the aqueous cleavage of the Si-O bond of Si(CH3)(OH)2-OSiH3 (a cluster model of a low-k organosilicate) by HF2⁻ with NH4⁺, 3 further explicit waters, etchant at 1 mol/L, its parts already together, associative path / B3LYP-D4/C-PCM (remark: this method missed its lab check) / Gibbs free energy increase at 25 °C between the two points that define the ωB97M-V barrier: 72.4 kJ/mol
reaction of the F⁻ ion with Si(SiH3)3-H (a cluster model of Si) in water that breaks the Si-H bond, microsolvated by 3 additional H2O, c(etchant) = 1 mol/L, direct path without an adduct / B3LYP-D4/C-PCM (remark: this method missed its lab check) / Gibbs free energy increase at 25 °C between the two points that define the ωB97M-V barrier: 142.5 kJ/mol